Calculated properties

polar Pca2₁ Hf0.5Zr0.5O2 with cation-site Ta and anion-site N fractions of 6.25% and 3.12% respectively, stress-free, one quasi-random Hf15Zr15Ta2O62N2 cell, single domain, axis 1 the long one and 3 along the polarization as counted from fluorite; DFT (PBEsol) (remark: not checked against measurements); piezoelectric constant d33: -1.8 pm/V; piezoelectric constant d31: -2.9 pm/V; piezoelectric constant d32: -2.3 pm/V; piezoelectric constant d15: -3.5 pm/V; piezoelectric constant d24: 8.7 pm/V; piezoelectric constant d33,f of a clamped film (along c): -3.45 pm/V
amorphous 2:1:2 indium-gallium-zinc oxide, O atom (bonded to 2 In and 1 Zn; to 2 In and 2 Zn without the defect; 2.82 Å from the defect) at an O vacancy holding one H (charge -1; as H on metal; the missing O was bonded to 2 Ga and 1 Zn; nearest metals Zn at 1.7 Å, Ga at 1.8 Å, Ga at 2.6 Å, Zn at 2.9 Å and In at 3.2 Å); LAK on r2SCAN geometries (remark: such values missed their lab check; a learned potential made the glass; it may ionize in a larger cell; metals trap two of the electrons, and in HSE06 such forms are almost never as stable as charge +1; includes a lasting rearrangement of the glass; the sign means little, as η is near 1); quadrupole coupling C_Q of ¹⁷O: -3.25 MHz
rock-salt hafnium nitride, r2SCAN structure; HSE06 + Boltzmann transport with a constant mean free path (remark: the same calculation in r2SCAN missed its lab check); apparent carrier density from the size of the mean Hall coefficient at 295 K: 5.29 ×10²² cm⁻³; Hall mobility at 295 K per nm of mean free path: 1.78 cm²/(V s)
tetragonal vanadium trialuminide (I4/mmm), Al self-interstitial, D022 structure; RPBE + dilute-defect thermodynamics (remark: not checked against measurements; a host atom left its site as it relaxed; may not be converged with the cell's size); effective formation energy at low temperature (stoichiometric crystal): 4.74 eV
4H-silicon carbide, Al–C complex (Al_Si–C_i), 4H polytype, charge -1, Cs symmetry, local vibrational mode: the 2nd highest of 2, in a phonon gap; RPBE at r2SCAN's lattice (remark: its lab check passed, but had no case like this); harmonic wavenumber: 650 cm-1
orthorhombic silicon carbodiimide nitride (Aea2), interstitial Al atom; HSE06 hybrid DFT (remark: a lower state may be missing; a charge may not be stable; the carriers may be the host's own; the host's gap may be too narrow; this method missed its lab check); transition level above valence band (-3/-4): 5.69 eV; transition level below conduction band (-3/-4): 0.12 eV
S substituting for Si at the coincidence interface of Si-terminated NiSi2(111) with Ti-terminated TiN(111), one solute atom per 0.88 nm², matched at 7:12 surface cells, rotated by 10.9°, TiN strained by -2.8% and -2.8%; r2SCAN meta-GGA (remark: not checked against measurements; an idealized interface, with no sites tried inside the TiN; the conductor would break within itself first); free-surface segregation energy from a substitutional site in bulk NiSi2 (negative if bound) (solute on the TiN fracture surface): -4.40 eV
cubic aluminum (Fm-3m), O–O interstitial–interstitial complex, 108-site supercell; r2SCAN meta-GGA (remark: not checked against measurements); binding energy (of the most stable configuration found, positive if they attract): 0.322 eV
surface reaction CH3CO* + O* ⟶ CH2CO* + OH* on the Mo(110) slab; harmonic transition-state theory on rev-vdW-DF2 (remark: this method missed its lab check on barriers); log10 of the forward rate constant in s⁻¹ (200 °C, per site at unit coverages): -1.4; log10 of the forward rate constant in s⁻¹ (300 °C, per site at unit coverages): 1.0; log10 of the forward rate constant in s⁻¹ (400 °C, per site at unit coverages): 2.7; log10 of the backward rate constant in s⁻¹ (300 °C, per site at unit coverages): 9.2
Gd-doped antipolar orthorhombic Pbca ZrO2 with 6.25% Gd on the cation sites and 1.56% charge-compensating O vacancies on the O sites, clamped to the polar phase's (111) plane at -1% biaxial strain, in its own lowest orientation, one quasi-random Zr30Gd2O63 cell; r2SCAN+rVV10 (remark: not checked against measurements); shortest edge of the pseudocubic cell: 5.040 Å; middle edge of the pseudocubic cell: 5.101 Å; longest edge of the pseudocubic cell: 5.255 Å
fcc Al(111) under a thin melt-quenched Ta layer, layer of 29 atoms per nm², mean of 2 samples, 111 Å² surface cell; LAK + Boltzmann transport (remark: the same calculation in r2SCAN missed its lab check; a learned potential made the layer; so thin a layer can crystallize, which makes the result depend on the cell); diffuseness 1 - p of electron scattering (share of drift momentum lost, 0 if specular): 0.947; added resistivity times thickness per surface of a thick film: 9.16 μΩ cm nm
amorphous ternary oxide containing indium and gallium in a mole ratio of 3 to 1, H atom (of a hydroxyl; nearest O at 0.992 and 1.70 Å; its O has Ga at 1.86 Å (which has 4 O), In at 2.19 Å (6 O)) at an O vacancy holding two H (charge +2; as one H on metal and a hydroxyl; the missing O was bonded to 1 In and 2 Ga; nearest metals Ga at 1.7 Å, Ga at 2.2 Å, In at 2.4 Å, In at 3.2 Å and Ga at 3.4 Å); r2SCAN meta-GGA (remark: such values missed their lab check, which had only other elements; a learned potential made the glass; includes a lasting rearrangement of the glass); quadrupole coupling C_Q of ²H: 0.216 MHz; field-gradient asymmetry η: 0.05
amorphous In-Ga-Zn oxide (In:Ga:Zn = 1:3:2), O atom (bonded to 2 Ga and 1 Zn; 3.38 Å from the defect) at interstitial H (charge +1; as a hydroxyl; nearest metals Ga at 2.5 Å, Zn at 2.6 Å, Zn at 2.6 Å, Zn at 2.7 Å and Zn at 2.7 Å); r2SCAN meta-GGA (remark: such values missed their lab check; a learned potential made the glass); quadrupole coupling C_Q of ¹⁷O: 5.35 MHz; field-gradient asymmetry η: 0.40
bare TiN(100), reaction Ru(EtCp)2 → Ru(EtCp)* + EtCp* (Ru(EtCp)2 = bis(ethylcyclopentadienyl)ruthenium), 1.16 nm² cell; optB88-vdW//r2SCAN+rVV10 (remark: r2SCAN+rVV10 missed its lab check on barriers; a structure isn't fully relaxed; its electronic state is in doubt); activation barrier (from the adsorbed state): 2.03 eV
hydrogen-terminated silicon (111) surface (one H per topmost atom) after uptake of 0.9 HCl per square nanometer, recoil ejection of SiCl from the surface, kick along the outward normal to the group SiCl as a whole, which has 3 Si-Si bonds to the surface and whose Si lies 2.24 Å below the highest atom, 1.15 nm² cell at 0 K, one trajectory after a recoil of 9.623 eV; r2SCAN molecular dynamics; kinetic energy of the SiCl along the normal (at 9.68 fs): 8.70 eV; kinetic energy of the SiCl along the normal (at 20.16 fs): 6.52 eV; kinetic energy of the SiCl along the normal (at 33.91 fs): 3.99 eV; kinetic energy of the SiCl along the normal (at 49.29 fs): 2.62 eV; kinetic energy of the SiCl along the normal (at 69.09 fs): 1.66 eV; kinetic energy of the SiCl along the normal (at 93.29 fs): 0.99 eV
reaction Al(C2H5)2(EtCp)* → Al(C2H5)2* + (EtCp)* on Al/Ni-terminated NiAl(110); rev-vdW-DF2 (remark: this method missed its lab check; only an estimate, as no saddle converged); energy of the transition state relative to the gas-phase reactant: -1.03 eV
decomposition step of surface-bound cyclic CH(O)CH2CH2CHCHCH to cyclic CCHCH(O)CH2CH2CH plus adsorbed H on W(110); rev-vdW-DF2 (remark: this method missed its lab check); activation barrier from the adsorbed reactant: 0.42 eV
polar orthorhombic (Pca21) HfO2 with Zr on 75% of the cation sites, with the dopants filling adjacent cation planes in turn, normal to the polar phase's a axis, stress-free, Zr24Hf8O64 cell, uniform polarization reversal through the tetragonal structure; DFT-LDA (remark: the same calculation in r2SCAN+rVV10 missed its lab check; real films switch at far lower fields); intrinsic coercive field from the path's steepest slope (forward): 12.8 MV/cm; intrinsic coercive field from the path's steepest slope (backward): 12.8 MV/cm
a-InGaZnO4 model prepared by cooling at 3 K/ps, Ga atom (bonded to 4 O; 3.33 Å from the defect) at an O vacancy holding two H (charge +2; as one H on metal and a hydroxyl; the missing O was bonded to 2 In and 1 Ga; nearest metals Ga at 1.9 Å, In at 2.0 Å, In at 2.3 Å, Ga at 3.3 Å and Zn at 3.6 Å); LAK on r2SCAN geometries (remark: such values missed their lab check; a learned potential made the glass); quadrupole coupling C_Q of ⁷¹Ga: -13.6 MHz
methylated amorphous SiO2 (a model of SiOCH), with 2.8 Si-CH3 and 1.4 OH per nm², reaction O-H* + Ru(EtCp)2 → O-Ru(EtCp)* + EtCpH (Ru(EtCp)2 = bis(ethylcyclopentadienyl)ruthenium) at a full inhibitor layer of HCOOH (bound by HCOOH + OH* → CHO2* + H2O; 1.4 per nm²), less one molecule per cell,, 1.45 nm² cell, gas at 10 Pa; transition-state theory on optB88-vdW//r2SCAN+rVV10 (remark: not checked against measurements; one patch of a glass that a learned potential made; the slab may have a lower form; with estimated vibrations); log10 of the net rate per site in s⁻¹, ignoring competing reactions (150 °C): -20.7; log10 of the net rate per site in s⁻¹, ignoring competing reactions (250 °C): -16.0; log10 of the net rate per site in s⁻¹, ignoring competing reactions (350 °C): -12.9
4H-structured GdScO3, stress-free; DFT-LDA (remark: not checked against measurements; the 4H hexagonal cell's phonons weren't tested); energy relative to the perovskite phase: 585.8 meV per formula unit
the reaction Ru(PhEt)(chd)* → Ru(cyclo[CH2CHCHCHCHCH])(PhEt)* + H* on Ru(0001) precovered with 3.8 NH per nm², 1.59 nm² cell, PhEt: ethylbenzene, chd: 1,3-cyclohexadiene; harmonic transition-state theory on rev-vdW-DF2 (remark: this method missed its lab check on clean surfaces' barriers; may be too fast, as any rise to the separated fragments isn't counted); log10 of the forward rate constant in s⁻¹ (200 °C): 2.8; log10 of the forward rate constant in s⁻¹ (300 °C): 4.6; log10 of the forward rate constant in s⁻¹ (400 °C): 5.8
polar orthorhombic (Pca21) ZrO2 with Ba on 6.25% of the cation sites and W on 6.25% of the cation sites, stress-free, one quasi-random Zr28Ba2W2O64 cell, single domain, axis 1 the long one and 3 along the polarization as counted from fluorite; DFT (PBEsol) (remark: not checked against measurements; uncertain, as one strain is very soft; functionals disagree widely); piezoelectric constant d33: -6.1 pm/V
gas-phase reaction SiH3(NiPr2) + H2O → SiH3(OH) + HNiPr2; r2SCAN-D4//PBE0-D3(BJ) (remark: not checked against measurements); reaction enthalpy at 298 K: -48.2 kJ/mol